Calculated properties

Task: estimate the revPBE result for Mg2CdO3 in P-3m1.
Answer: theoretical min. direct gap 2.503 eV